With DFT-r2SCAN, we obtain for CoSbS in Pbca a modulus of rigidity (G) of 87.3 GPa, an E of 210 GPa, a transverse contraction ratio of 0.20, a density ρ of 6.99 g cm⁻³, a bulk modulus of elasticity of 116 GPa and a universal anisotropic index of 0.10. In experiments on it, the density is 6.9 g/cm³ (paracostibite, natural mineral, measured density).

Calculations on C₁₁H₈FN₃O in Pc with r²SCAN+rVV10 yield a H–N nearest-neighbor distance of 1.02 Å, a C–H nearest-neighbor distance of 1.08 Å, a C–O nearest-neighbor distance of 1.23 Å, a C–N nearest-neighbor distance of 1.33 Å and a C–F nearest-neighbor distance of 1.36 Å.

With r²SCAN+rVV10, we obtain for Cs₂La₂HfS₆ in C2/m a n(S 3p) per atom summed over filled states of 4.8 and a mean energy of the filled sulfur 3p states measured from the valence band edge of -1.28 eV.

With DFT-r2SCAN, we obtain for La₃MgPt in C2/m an Im ε_inter at ħω = 0.5 eV of 72, an Im ε_inter at ħω = 0.75 eV of 51, an Im ε_inter at ħω = 1 eV of 43, an Im ε_inter at ħω = 1.25 eV of 35, an Im ε_inter at ħω = 1.5 eV of 28 and an Im ε_inter at ħω = 2 eV of 16.

Calculations on RbAlCrF₆ in Imma with r²SCAN+U yield a local magnetic moment on Cr of 3.14 μB.

With r²SCAN+U, we obtain for MgFeV(P₂O₇)₂ in P1 a net magnetization of 0.00 μB/atom.

Calculations on RbBa4Sb3O in I4/mcm with r²SCAN+rVV10 yield an average Rb Bader charge of 0.69 e, an average Ba Bader charge of 1.32 e, an average Sb Bader charge of -1.51 e and an average O Bader charge of -1.45 e.

Calculations on Li2GeSeS2 in Cmc21 with DFT-r2SCAN yield an electron density-of-states effective mass of 1.9 mₑ, a Nc at 300 K of 6.6e+19 per cm³, a splitting between the lowest and second-lowest conduction bands of 0.16 eV, a mh* of 0.85 mₑ, a m*_DOS,h of 1.3 mₑ and an effective valence band density of states (300 K) of 3.8e+19 per cm³.